Computed values

| Formula | Case | Functional | Longest C-C bond length within the adsorbate [Å] | Longest Ni-N bond length within the adsorbate [Å] | Longest C-N bond length within the adsorbate [Å] |
|---|---|---|---|---|---|
| Ni(iPr-dad)2 adsorbed on Al/Ni-terminated NiAl(110) precovered with 0.6 iPr-dad per nm² | 1.64 nm² cell, iPr-dad: 1,4-diisopropyl-1,4-diazabutadiene | rev-vdW-DF2 | 1.53 | 1.89 | 1.48 |